Q: What does HSE06 on r2SCAN geometries give for an O atom (bonded to 4 Zn; 3.65 Å from the defect) at an O vacancy (charge +2; the missing O was bonded to 3 In and 1 Zn; nearest metals In at 2.3 Å, In at 2.4 Å, In at 2.7 Å, Zn at 2.8 Å and Zn at 3.2 Å) in a-In-Zn-O (cation ratio In:Zn = 1:5) (remark: such values missed their lab check; a learned potential made the glass; the sign means little, as η is near 1)?
A: The oxygen-17 quadrupolar coupling C_Q is -2.29 MHz.

Task: estimate the DFT (PBEsol) result for the hafnium oxide HfO$_2$ [Pca2$_1$] (polar orthorhombic structure with a > c > b, pulled along [010], all other stress components relaxed to zero) (remark: not checked against measurements).
Answer: engineering strain at the peak of the tensile stress–strain curve 15 %

Task: estimate the PBEsol ΔSCF on r2SCAN+rVV10 geometries result for a Cl atom (bonded to Al, and to Zr of the surface; accepting an H bond from O) of intact adsorbed AlMe2Cl on hydroxyl-covered monoclinic ZrO$_2$(-111) with a bridging OH density of 4.5 × 10¹⁴ cm⁻² (surface coverage 0.75 nm⁻²) (remark: not checked against measurements; partly dissociated, with a bond stretched by over 18%; a bond of the surface opens).
Answer: ΔE$_B$(Cl 2p3/2) relative to gaseous Me2AlCl, Cl bonded to Al -2.58 eV

Q: What does HSE06 hybrid DFT give for the Ca$_{\mathrm{Al}}$-Be$_{\mathrm{Al}}$ associate in wurtzite AlN (charge -1, spin 1/2, about C1 symmetry, nucleus: N with 4 Al at 1.86 to 1.90 Å, 2.82 Å from the atom with the most spin)?
A: The p-projected spin magnetization within the atom's PAW sphere is 0.022 electrons.

Q: What does r2SCAN meta-GGA give for volume diffusion of tantalum in rhodium (remark: this method missed its lab check)?
A: The energy difference between substitutional Ta and the most stable state of Ta there is 0.00 eV and the energy difference between the substitutional Ta–vacancy pair on Rh sites and the most stable state of Ta there is 1.70 eV.

Task: estimate the r2SCAN ΔSCF on r2SCAN+rVV10 geometries result for an N atom (in NH2; bonded to 2 H, and to 2 Cu of the surface; one of 2 alike) of the adsorbed product of the step N2H4 → NH2* + NH2* (N2H4 dissociates at its N-N bond) on bare Cu(110) (coverage 0.93 per nm²) (remark: not checked against measurements; the product may have lower forms).
Answer: N 1s binding energy shift with respect to N bound to 2 H and another N in gaseous N$_2$H$_4$ (adsorbate-free surface's work function added) -3.81 eV, initial-state component of the N 1s binding-energy shift with respect to N bonded to 2 H and another N in the free N$_2$H$_4$ molecule (vacuum-referenced by adding the adsorbate-free surface's work function) 0.04 eV and screening contribution to the N 1s binding energy shift with respect to N bound to 2 H and N in gaseous N$_2$H$_4$ (adsorbate-free surface work function added) -3.85 eV

Task: estimate the HSE06 hybrid DFT result for a near-interface Si dangling bond backed by three O, SiO$_2$ on Si$_{0.5}$Ge$_{0.5}$(001) strained to Si (3.6 Å into the amorphous SiO2 from interface 2, total charge 0, reaction: Si-H + H′2 → Si-H′ + HH′) (remark: one path at one site in one model; an end point may not be fully relaxed; this method missed its lab check).
Answer: E$_{rel}$ of the initial state (ref. charge-neutral passivated site alone and free H$_2$) 0.37 eV, energy of the activated complex (ref. charge-neutral passivated site alone and free H$_2$) 2.71 eV and E$_{FS}$ relative to isolated neutral passivated site + H$_2$(g) 0.11 eV

Q: What does binary-encounter-Bethe (BEB) theory on Hartree-Fock orbitals with an ωB97M-V threshold give for gaseous Sn(NCO)4 (name: tetrakis(isocyanato)tin) (remark: this method missed its lab check)?
A: The peak total electron-impact ionisation cross-section is 17.7 Å².

Task: estimate the CCSD(T) with measured sublimation enthalpies result for the reaction MoCp2Cl2(g) + 2 chd(g) → Mo(s) + 2 C6H6(g) + 2 CpH(g) + 2 HCl(g) (chd: 1,3-cyclohexadiene).
Answer: Δ$_r$H(298 K) 0.35 eV

Q: What does r2SCAN+rVV10 give for a C atom (in C16H41HfN4; bonded to 2 H, N and C; C-N 1.46 Å, C-C 1.53 Å; one of 7 alike) of reacted Hf(NEt2)4 (turned into C16H41HfN4 (with H from the slab, on O)) on amorphous Al$_2$O$_3$ with 7.2 OH groups/nm² (surface coverage 0.45 nm⁻²) (remark: one small patch, and a learned potential made the glass; the surface is metastable, as it has a lower form; other products may be lower)?
A: The minimum bond distance r$_{min}$(C–H) is 1.10 angstrom, the longest C–H bond length is 1.11 angstrom and the height above the topmost non-hydrogen atom of the adsorbate-free surface is 2.2 angstrom.

Q: What does HSE06 ΔSCF on r2SCAN geometries give for the nearest metal to an H on metal at an O vacancy holding two H (charge 0) in amorphous InGaZnO_x (In/Ga/Zn molar ratio 3/2/1) (remark: not checked against measurements; a learned potential made the glass; some sites include a lasting rearrangement of the glass)?
A: The site-averaged Ga 2p CLS (9 Ga sites, site BE minus mean Ga BE in the defect-free film) is -0.02 eV, the min. ΔBE(Ga 2p) (9 Ga sites, vs. mean Ga BE of the defect-free film) is -0.19 eV, the E$_b$(Ga 2p, highest of 9 Ga sites) − E$_b$(Ga 2p, defect-free film mean) is 0.25 eV and the Ga 2p XPS BE shift variability between sites where the probed atom is Ga (1 SD, n = 9) is 0.14 eV.

Q: What does ωB97M-V/SMD//B3LYP-D4 with no outer waters give for aqueous [Rh(NH3)6]³⁺ (octahedral, singlet)?
A: The Rh–NH3 Wiberg bond index is 0.41.

Task: estimate the PBEsol ΔSCF on r2SCAN+rVV10 geometries result for an O atom (in C4H11O3Ti; bonded to H and Ti; accepting an H bond from O, donating an H bond to O) of the adsorbed product of the step O-Ti(OEt)3* + H2O → O-Ti(OH)(OEt)2* + EtOH (earlier: Ti(OEt)4 monomer binds at O-H and loses OEt as EtOH) on anatase TiO$_2$(001) hydroxylated to 4.7 terminal OH groups/nm² (surface coverage 0.78 nm⁻²) (remark: not checked against measurements; the real surface's full reconstruction is left out; the product may have lower forms).
Answer: O 1s binding energy shift relative to O bonded to 2 H in gas-phase H$_2$O -3.41 eV

Q: What does DFT (PBEsol) give for the band of the In-O stretch of OH bonded to In and Zn (mixed with the Al-O stretch of O bonded to Al, Ga and In; Ga-O stretch of O bonded to Al, Ga and In; 2 modes per cell) at the reacting site after the step O-H* + O-AlMe2* → (O)2AlMe* + CH4 (earlier: AlMe3 monomer binds at O-H and loses Me as CH4) on amorphous InGaZnO$_4$ with 6.9 OH/nm² (cell area 1.2 nm²) (remark: not checked against measurements; one small patch, and a learned potential made the glass; another conformer than in r2SCAN+rVV10; the product may have lower forms; rough, from few k-points)?
A: The infrared intensity per cell, sum of the two in-plane polarizations is 150 km/mol.

Q: What does binary-encounter-Bethe (BEB) theory on G0W0 levels//ωB97X-D3(BJ) give for gaseous Ga(vinyl)2 (name: divinylgallium) (remark: not checked against measurements)?
A: The ionization rate constant K$_{iz}$ for Maxwellian electrons at T$_e$ = 2 eV is 7.4e-16 m³/s, the ionization rate constant K$_{iz}$ for Maxwellian electrons at T$_e$ = 3 eV is 4.5e-15 m³/s, the ionization rate constant K$_{iz}$ for Maxwellian electrons at T$_e$ = 5 eV is 2.4e-14 m³/s and the ionization rate constant K$_{iz}$ for Maxwellian electrons at T$_e$ = 10 eV is 1.1e-13 m³/s.

Q: What does r2SCAN+rVV10 give for Hf$_{0.75}$Zr$_{0.25}$O$_2$ (Pca2₁) doped with Ti at 6.25% of the cation sublattice (stress-free, one Hf$_{23}$Zr$_7$Ti$_2$O$_{64}$ SQS, monodomain, 1 = long axis, 3 = polarization direction with fluorite as the nonpolar reference) (remark: not checked against measurements)?
A: The elastic constant C$_{44}$ is 93 GPa, the elastic constant C$_{55}$ is 90 GPa and the elastic constant C$_{66}$ is 134 GPa.